Simulation summary

| Formula | Space group | System | Functional | Remark | Result |
|---|---|---|---|---|---|
| wurtzite AlN co-doped with Ga (4.17% of cation sites) and Lu (4.17% of cation sites) | - | stress-free, one quasi-random Al44Ga2Lu2N48 cell | r2SCAN+rVV10 | - | average Born effective charge of N perpendicular to the c axis -2.56 e; Z*33(N), mean, with axis 3 along c -2.71 e |
| clean Si(111)-2×2 with adatoms | - | band of the symmetric Si-H stretch of SiH2 bonded to Cl and Si (one mode per cell) at the reacting site after the step SiH2Cl2(g) → SiH2Cl* + Cl* (at an adatom and the nearest rest atom (bare Si and bare Si)), 1.5 nm² cell | rev-vdW-DF2 | the product may have lower forms | average length of the stretching bonds 1.496 angstrom |
| a free-standing (100) film of 6 cation layers cut from antipolar orthorhombic (Pbca) HfO2 | - | indexed on a 10.0 × 5.2 × 5.0 Å cell, at +3% biaxial strain, bare | r2SCAN+rVV10 | not checked against measurements; it may have no barrier to the lower form; only metastable | surface energy (mean of both faces, relative to the equally strained crystal) 2.16 J m-2; excess energy over the strain-free bulk monoclinic polymorph (P21/c) 730.9 meV per cation; relative energy (vs. this slab's lowest-energy structure found) 61 meV per cation; absolute value of the vacuum-level discontinuity across the film 0.00 eV |
| cubic CoSi₂ (cobalt disilicide) | Fm3̄m, no. 225 | unsupported (111) film with a thickness of 1.23 nm, made, 12 atomic layers, both faces Si-terminated and cut 0.77 Å above the next Co layer, with 8.2 N atoms/nm² adsorbed in an ordered layer on the top face, 300 K, current along [1-21] | PBEsol on rescaled r2SCAN geometries | not checked against measurements | ballistic conductance divided by width (Gb/W) 11.4 G₀/nm; ballistic conductance per unit cross-sectional area 0.719 ×10¹⁵ S/m²; ballistic conductance per area normalized to the bulk value 0.878; fraction of bulk conductivity at the same constant scattering time 0.571; ballistic conductance normalised by that of the bare film for the same transport direction 0.841 |
| Ti vacancy in a stack of amorphous HfO2 between TiN(001) electrodes | - | in the electrode's outer plane at interface 1, at a site bonded to 5 N + 1 O, 8.6×10¹³ per cm² | LAK | one site in one model; only its sign was checked against measurements | change in electron barrier height, ΔΦB,n (positive = higher EWF) 0.15 eV |
| gas-phase dissociative electron attachment e⁻ + MoO2MeCl → MoO2Cl⁻ + CH3 | - | - | ωB97M-V//ωB97X-D3(BJ) | not checked against measurements; a ground state's spin is unsure | thermodynamic threshold energy at 0 K 0.35 eV |
| a-InGaZnO (In:Ga:Zn = 1:1:4) | - | O atom (bonded to 3 In and 1 Zn; 3.36 Å from the defect) at an O vacancy (charge 0; the missing O was bonded to 2 In and 2 Zn; nearest metals In at 1.8 Å, In at 2.2 Å, Zn at 2.4 Å, Zn at 3.0 Å and Zn at 3.4 Å) | r2SCAN | not checked against measurements; a learned potential made the glass; it may ionize in a larger cell; with the core hole its sign may differ | initial-state oxygen 1s core-electron binding energy minus its mean value in the film without defects -0.23 eV; change in the atom's initial-state O 1s binding energy on introducing the defect 0.09 eV |
| Si dangling bond bonded to two O atoms and one Si atom near the interface between SiO₂ and Si(110) | - | 1.4 Å into the amorphous SiO2 from interface 1 | r2SCAN | one site in one model; one charge is only metastable; the same calculation in HSE06 missed its lab check | thermodynamic charge-state transition energy (0/-1) from the top of the silicon valence band 1.25 eV |
| trigonal W₂C (ditungsten carbide) | P3̄1m, no. 162 | Ag diffusion via vacancies, on W's site, paired with a vacancy of W | RPBE on r2SCAN geometries | not checked against measurements; activation energies built on it missed their lab check | migration barrier Em (∥ [001]) 3.24 eV; upper bound on the barrier to 3D long-range migration, Em 3.32 eV; highest transition-state energy among the impurity hops, referenced to the ground-state impurity–vacancy complex 2.45 eV |
| β-Si3N4(0001) with 6.0 OH and 6.0 NH per nm², after replacing 6.0 OH per nm² by F | - | 1.50 nm² cell | rev-vdW-DF2//r2SCAN+rVV10 | the starting surface has a lower form | modification-induced vacuum level shift, measured against the potential deep inside the slab -0.34 eV |
| orthorhombic (oIII, Pca2_1) ZrO₂ with 1.56% of its oxygen sites left vacant without charge compensation | - | (111) film at 0% biaxial strain, Zr32O63 cell, single domain, axis 1 the long one and 3 along the polarization as counted from fluorite | PBEsol | not checked against measurements | second-order elastic constant C44 81 GPa; second-order elastic constant C55 85 GPa; second-order elastic constant C66 121 GPa |
| an adlayer of atomic F on Al-terminated Al3Ti(110) | - | 1.4 nm² cell | r2SCAN+rVV10//rev-vdW-DF2 | not checked against measurements | mean reaction energy per adsorbate for forming the adlayer from F₂(g), at 0.7 nm⁻² -4.39 eV |